compound; symmetry; theory; remark; total magnetic moment per atom [μ_B/atom]
Y3Pt; Pnma, No. 62; r2SCAN; -; 0.14
MgZn2Se3; Cc, No. 9; HSE06; -; 0.00
KCrSnS4; Pm, No. 6; r2SCAN; -; 0.00
MgCd2Te3; Imm2, No. 44; r2SCAN; -; 0.00
Sr3MgGeN4; Pnna, No. 52; HSE06; -; 0.00
YMgTl; P6_3/mmc, No. 194; r2SCAN; -; 0.00
α-PbO; P4/nmm; r²SCAN+rVV10; -; 0.00
LiInCr4S8; F-43m, No. 216; r2SCAN; -; 0.86
AgGaTeSe; I212121; r²SCAN+rVV10; -; 0.00
beta-strontium cyanamide; -; HSE06; -; 0.00
MnVO4; Imma, No. 74; r²SCAN+U+rVV10; -; 0.00
LuRu2Si2; I4/mmm, No. 139; r2SCAN; -; 0.00
Fe3Si2O8; P2_1/c, No. 14; r²SCAN+U; -; 0.00
Sm3Ge2Si2; Immm; r2SCAN; 4f moments left out; 0.00
UCo2Ge2; I4/mmm; r2SCAN; -; 0.06
CaIrSi3; I4mm; r2SCAN; -; 0.00